First-principles data

When LaY2Lu3N6 (space group C2/m) is calculated with TASK, the hole eff. mass (directional harmonic avg.) is 0.402 m₀.
When TaNbO5 (space group #26) is calculated with BLYP, the hole eff. mass (directional harmonic avg.) is 5.046 m₀ and the mixing energy relative to Ta2O5 and Nb2O5 in the Pbam structure is 1.619 meV per atom.
We ran DFT-HSE06 on Na10AsPO8Te2 (space group #115) (remark: doubtful) and found that its hole eff. mass (directional harmonic avg.) is 1.711 m₀.
When Zn2GaPN4 (space group #31) is calculated with DFT-r2SCAN, the hole eff. mass (directional harmonic avg.) is 1.077 m₀, the isotropic shear modulus μ (Hill approximation) is 107.3 GPa, the E_VRH is 272.6 GPa, the Poisson's ratio (Hill) is 0.271, the longitudinal sound velocity v_l (polycrystalline) is 7.788 km/s and the polycrystalline shear wave velocity is 4.368 km/s.
We ran DFT-r2SCAN on In4GaP3As2 (space group #44) and found that its hole eff. mass (directional harmonic avg.) is 0.130 m₀.
We ran r2SCAN+D3(BJ) on Mo2S2SeTe (space group #6) and found that its hole eff. mass (directional harmonic avg.) is 1.068 m₀.
We ran rev-vdW-DF2 on Cd2Hg2ZnS5 (space group #119) and found that its hole eff. mass (directional harmonic avg.) is 0.142 m₀.
When Cd4MgZn3O8 (space group #1) is calculated with DFT (LDA) (remark: doubtful: the gap is so narrow that the bands may be inverted), the hole eff. mass (directional harmonic avg.) is 0.219 m₀.
We ran EV93 on FrCsTeCl6 (space group #216) and found that its hole eff. mass (directional harmonic avg.) is 3.044 m₀.
When a nanosheet of TeSe2 (space group #5) (thickness of 5 layers) is calculated with HISS (remark: doubtful), the hole eff. mass (directional harmonic avg.) is 0.447 m₀.
When BaBrI (space group P-62m) is calculated with DFT-r2SCAN, the hole eff. mass (directional harmonic avg.) is 0.915 m₀, the isotropic shear modulus μ (Hill approximation) is 13.80 GPa, the E_VRH is 35.55 GPa, the elastic stiffness coefficient c11 is 45.73 GPa, the elastic stiffness coefficient c12 is 18.58 GPa and the elastic stiffness coefficient c13 is 20.87 GPa.
When Ra2MgF6 (space group #139) is calculated with DFT-r2SCAN (remark: doubtful), the hole eff. mass (directional harmonic avg.) is 3.393 m₀.